Zr6Os2Ir in I4/mmm, (110) surface by r2SCAN meta-GGA -> surface energy 1.72 J/m²
cubic CoGe2 (cobalt digermanide) in Fm-3m, (111) slab, no spin by r2SCAN meta-GGA -> surface energy 0.99 J/m²
Li3Y13O10N6 in P4/mmm by r2SCAN meta-GGA -> bulk modulus 155 GPa
Ge2TeS in R3m by r2SCAN+rVV10 -> calculated band gap 0.63 eV
trigonal Nd2ScInO6 in P31m by r2SCAN+rVV10 -> bulk modulus 154 GPa
Li4Be2P2Se in P-3m1 by HSE06+D3 -> energy of formation -0.88 eV per atom
Be5H2Se4 in I-4, temperature: 300, grain: 20 by HSE06 hybrid DFT -> lattice thermal conductivity in its best direction at 300 K by the Boltzmann equation in HSE06 30.36 W/(m K), mean lattice thermal conductivity with one isotope of each element at 300 K by the Boltzmann equation in HSE06 34.65 W/(m K), share of the heat-carrying phonons' scattering that is by four-phonon collisions at 300 K by the Boltzmann equation in HSE06 3.4 %, free path beyond which half of the heat is carried at 300 K by the Boltzmann equation in HSE06 254.1 nm, lattice thermal conductivity along a at 300 K by the Boltzmann equation in HSE06 30.36 W/(m K), lattice thermal conductivity along b at 300 K by the Boltzmann equation in HSE06 30.36 W/(m K)
tetragonal LiW2O6 in P42/mnm by r2SCAN meta-GGA -> shear modulus 63 GPa, Young's modulus 163 GPa
orthorhombic beryllium silicon nitride in Pna21 by r2SCAN+rVV10 -> density 3.25 g/cm³, energy above competing phases -150 meV/atom, cohesive energy 6.03 eV/atom [measured: density = 3.24 g/cm³ (298 K, X-ray)]
Tl2LaSbS4 in P1, no spin by r2SCAN+rVV10 -> volume 26.1 Å³ per atom
pyrite-type CdSe2, temperature: 600, bands: hse06, carriers: electrons, doping: 19 by AMSET without the carriers' screening of phonons (r2SCAN's bands fitted to HSE06's, with spin-orbit coupling) -> mobility of electrons at 600 K by AMSET 13 cm²/(V s), mobility of electrons at 600 K by AMSET along the second-best axis 13 cm²/(V s), share of polar phonons in the pure crystal's scattering of electrons at 600 K 95 %, rate at which polar phonons scatter electrons in the pure crystal at 600 K 191.7 per ps, mobility with 10¹⁹ electrons per cm³ at 600 K by AMSET 12 cm²/(V s), conductivity with 10¹⁹ electrons per cm³ at 600 K by AMSET 20 S/cm
orthorhombic SrAuAl4 in Cmcm by r2SCAN meta-GGA -> energy of formation -0.36 eV per atom